First-principles data

Sr4GeSiB4O14 (space group P1, No. 1) / r2SCAN / bulk modulus B0: 103 GPa
Re3MoB4 (space group P-3m1, No. 164) / r2SCAN / bulk modulus B0: 341 GPa
Mg2YBaLi3Sb4 (space group P3m1, No. 156) / HSE06 / theoretical energy band gap: 0.7 eV
ScYLi2C2 (space group P-4m2, No. 115) / r2SCAN / E_f: -0.3 eV per atom
ScBa2SbO6 (space group Fm-3m, No. 225), temperature: 300 / HSE06 / largest eigenvalue of the κl tensor at 300 K (HSE06 + BTE): 8.31 W/m-K / directionally averaged lattice thermal conductivity κL of the isotopically pure crystal at 300 K from the HSE06 phonon BTE: 8.35 W/m-K / relative contribution of four-phonon processes to the scattering of heat-carrying modes at 300 K, from the Boltzmann transport equation with HSE06: 7.9 % / phonon MFP at 50% of cumulative κL at 300 K from the HSE06 Boltzmann transport equation: 54.5 nm / a-axis lattice thermal conductivity at 300 K (BTE, HSE06): 8.31 W/m-K / lattice contribution to the thermal conductivity along b at 300 K (Boltzmann transport, HSE06 hybrid functional): 8.31 W/m-K
Na2MgCd3Al2Te8 (space group P1) / r2SCAN with the gap of HSE06, with independent particles / thin-film extinction coefficient (k) at λ = 248 nm: 1.46 / optical constant n of the film at a wavelength of 248 nm: 2.69
InY3B (space group Pm-3m, No. 221), nonmagnetic calculation / r2SCAN / crystal density: 5.06 g/cm3 / cohesive energy per atom: 4.59 eV per atom / electronic density of states at the Fermi level N(EF): 0.964 per eV per atom
NiCo (space group I41/amd, No. 141) / r2SCAN / crystal density: 9.19 g/cm3 / energy relative to competing phases: 17 meV/atom / cohesive energy per atom: 4.70 eV per atom / electronic density of states at the Fermi level N(EF): 0.76 per eV per atom